rev-vdW-DF2//r²SCAN+rVV10 run on acetylacetone (enol) adsorbed on fluorinated monoclinic HfO2(001), with 7.6 bridging F per nm², molecular adsorption, coverage 0.95 nm⁻² (remark: not checked against measurements; one of several forms of this termination; the surface is metastable, as it has a lower form) finished: adsorption energy (negative if bound) = -1.29 eV
RPBE//rev-vdW-DF2 run on ZnI2* → ZnI* + I* on Mo(110) (remark: the barrier may be far too high, as the path may not begin at the reactant's lowest pose; the path may not begin at the reactant's pose; no saddle, as the path falls straight to the products) finished: energy of the proposed path's top relative to the gas-phase reactant = -1.97 eV
ωB97M-V//ωB97X-D3(BJ) run on gas-phase reaction Ru(CO)2(NH3)⁻ → Ru(CO)2⁻ + NH3 (remark: not checked against measurements) finished: dissociation energy at 0 K = 0.65 eV
DFT-r2SCAN run on amorphous 3:2:1 indium-gallium-zinc oxide, O atom (bonded to 2 In and 2 Zn; 3.02 Å from the defect) at an O vacancy holding two H (charge 0; as two H on metals; the missing O was bonded to 2 In, 1 Ga and 1 Zn; nearest metals Zn at 1.9 Å, Ga at 2.1 Å, In at 2.5 Å, In at 3.1 Å and In at 3.6 Å) (remark: not checked against measurements; a learned potential made the glass; with the core hole its sign may differ) finished: initial-state O 1s binding-energy shift (relative to its element's mean in the defect-free film) = 0.36 eV, initial-state O 1s binding-energy shift (relative to the same atom without the defect) = 0.00 eV
DFT-r2SCAN run on tetragonal AsTa (space group I41md), freestanding NW (wire axis ∥ [110], D = 0.8 nm), Ta7As7 per period, 14 atoms in total (remark: not checked against measurements; partly reconstructed from the ideal cut) finished: excess energy over the bulk crystal (0 K) = 0.621 eV/atom, excess energy per nominal surface area (0 K) = 1.14 J/m²
DFT-r2SCAN run on amorphous 2:1:2 indium-gallium-zinc oxide, O atom (bonded to 1 In, 1 Ga and 1 Zn; to 1 In, 1 Ga and 2 Zn without the defect; 3.17 Å from the defect) at an O vacancy holding one H (charge +1; as H on metal; the missing O was bonded to 3 In and 1 Zn; nearest metals Zn at 1.8 Å, In at 2.2 Å, In at 2.4 Å, In at 2.6 Å and In at 3.2 Å) (remark: not checked against measurements; a learned potential made the glass; without the cell's charged background, about 0.2 eV higher per unit of positive charge; with the core hole its sign may differ) finished: initial-state O 1s binding-energy shift (relative to its element's mean in the defect-free film) = -0.26 eV, initial-state O 1s binding-energy shift (relative to the same atom without the defect) = -0.20 eV
CCSD(T)//ωB97X-D3(BJ) run on RuCl(OH)⁻ formation by electron attachment to gas-phase RuCl2(OH) with loss of a neutral chlorine atom (remark: not checked against measurements; a ground state's spin is unsure) finished: thermochemical threshold energy at 0 K = 0.47 eV
r²SCAN + SOC + Boltzmann transport with a constant relaxation time run on Nb3Si2 (space group P4/mbm), r2SCAN structure (remark: the same calculation in r2SCAN missed its lab check on Hall coefficients for a constant mean free path) finished: ordinary weak-field Hall coefficient at 295 K (negative if electron-like) (field along a) = -5.15 ×10⁻¹⁰ m³/C, ordinary weak-field Hall coefficient at 295 K (negative if electron-like) (field along c) = -6.14 ×10⁻¹⁰ m³/C, ordinary weak-field Hall coefficient at 295 K (negative if electron-like) (averaged over directions) = -5.48 ×10⁻¹⁰ m³/C